Calculated properties

## tetragonal SnBaTe2 (space group P4/mmm)
HSE results
remark: doubtful: it includes the strain energy of another functional's geometry
energy relative to the composition-weighted average of SnTe and BaTe in their Fm-3m forms: 115.3 meV atom⁻¹